Calculated properties

At the HSE06+SOC level, the AlSb/InxAl1−xAs (x = 0.625) interface grown on GaAs0.25Sb0.75(110) shows a conduction band offset ΔE_c (positive if lower in AlSb) of -0.636 eV, a valence band offset ΔE_v (positive if lower in In0.625Al0.375As) of 0.571 eV, a calculated energy gap of AlSb of 1.04 eV and a calculated energy gap of In0.625Al0.375As of 0.971 eV.